formula, space group, system, functional, surface energy per unit area [J m⁻²]
Co8N, No. 225, "(1 1 1) face, 8.2 Å thick film", MACE-MPA-0 (machine-learned potential), 2.38